Calculated properties

Formula & Space group & Functional & Maximum principal-axis Born charge Z* for W [e] \\
\hline
rhombohedral PuWO₆ & R3̄ & derived from Berry phases for the Born charges (r2SCAN+U) & 11.93 \\